DFT results

Calculations on the reaction O-H* + SiMe2(NMe2)2 → O-SiMe2(NMe2)* + HNMe2 (SiMe2(NMe2)2 = bis(dimethylamino)dimethylsilane) on a-HfO2 with an OH site density of 6.7 sites/nm² (1.19 nm² surface unit cell, gas-phase pressure of 10 Pa) with transition-state theory on HSE06-D3(BJ)//r2SCAN+rVV10 (remark: not checked against measurements; one patch of a glass that a learned potential made; other bonds change too) yield a kB T² d ln k_des/dT for the gaseous product at 250 °C of 0.50 eV and a log10 of the desorption rate constant of the gaseous product in s⁻¹ at 250 °C of 11.8.
With transition-state theory on HSE06-D3(BJ)//r2SCAN+rVV10, we obtain for the reaction O-H* + Hf(MeCp)2Me2 → O-Hf(MeCp)2Me* + CH4 (Hf(MeCp)2Me2 = dimethylbis(methylcyclopentadienyl)hafnium) on methylated amorphous SiO2 (a model of SiOCH), with 2.8 Si-CH3 and 1.4 OH per nm² (1.45 nm² cell, gas at 10 Pa) (remark: not checked against measurements; one patch of a glass that a learned potential made; the slab may have a lower form) a kB T² d ln k_des/dT for the gaseous product at 250 °C of 0.06 eV and a log10 of the desorption rate constant of the gaseous product in s⁻¹ at 250 °C of 12.3.
Calculations on the reaction NH2* + HCOOH → O2CH* + NH3 on amorphous Si3N4 film surface with NH2 and NH site densities of 4.3 and 4.3 nm⁻², respectively (1.16 nm² surface unit cell, gas-phase pressure of 10 Pa) with transition-state theory on ωB97M-V//r2SCAN+rVV10 (remark: not checked against measurements; its edge-sharing tetrahedra may be unusually reactive; one patch of a glass that a learned potential made; the slab has a lower form) yield a kB T² d ln k_des/dT for the gaseous product at 250 °C of 0.18 eV and a log10 of the desorption rate constant of the gaseous product in s⁻¹ at 250 °C of 13.0.
Calculations on the reaction OH* + Hthd → thd* + H2O (Hthd = 2,2,6,6-tetramethyl-3,5-heptanedione (enol)) on amorphous Al2O3 with 7.2 OH per nm² (2.22 nm² cell, gas at 10 Pa) with transition-state theory on rev-vdW-DF2//r2SCAN+rVV10 (remark: not checked against measurements; one patch of a glass that a learned potential made; the slab has a lower form) yield a kB T² d ln k_des/dT for the gaseous product at 250 °C of 0.55 eV and a log10 of the desorption rate constant of the gaseous product in s⁻¹ at 250 °C of 11.5.